compound; case; method; remark; isotropic ⁹¹Zr hyperfine coupling a [MHz]
m-ZrO2; interstitial F next to Cl substituting for O, charge -1, spin 1/2, on the O site with 3 Zr at a mean 2.09 Å, about C1 symmetry, nucleus: Zr with 7 O at 2.04 to 2.35 Å and 1 Cl at 3.26 Å, 4.01 Å from the atom with the most spin; PBEsol on HSE06 geometries; "hardly checked against measurements for such a metal; much of the isotropic part may be the PAW potential's error; the isotropic part is numerically unsure by about 3 MHz; the orbital term is left out, and may be large; the isotropic part lacks core polarization"; 2.93